Sc<sub>3</sub>Sb<sub>2</sub>Bi (P6<sub>3</sub>/mmc) / WC / density of states within about 0.4 eV of the Fermi level 0.267 states/eV per atom
Pt6Cu3AlIn2 (C2/m) / r²SCAN / formation energy -0.52 eV/atom
GaIrCaSrO<sub>6</sub> (Cm), uniaxially strained by -2% along [001] / r²SCAN / lattice constant a 9.482 Å / lattice constant b 5.518 Å / lattice constant c 5.438 Å / density 6.920 g/cm³ / mean distance to the nearest neighbour 2.047 Å / shortest distance from Sr to its first shell of neighbours 2.418 Å
Mg2CdZnTe4 (I-42m) / HSE06 / lattice constant a 6.411 Å / lattice constant c 25.58 Å / density 4.655 g/cm³ / mean distance to the nearest neighbour 2.727 Å / shortest distance from Te to its first shell of neighbours 2.676 Å / longest distance from Te to its first shell of neighbours 2.832 Å